Computed values

According to r2SCAN+rVV10, monolayer GaTe on IrO2(110) has a rigid work of separation of 0.634 J/m2, a vertical separation d<sub>z</sub> at the interface of 2.11 Å, a work function Φ of the contact of 5.99 eV and a vacuum level change (sheet-covered minus bare surface) of -1.24 eV.